{"compound": "Si: the Si(001) surface with 2 O and 4 H added, and 2 Si removed, structure 32ce5d", "method": "PBEsol", "energy relative to the starting structure [eV]": 0.51}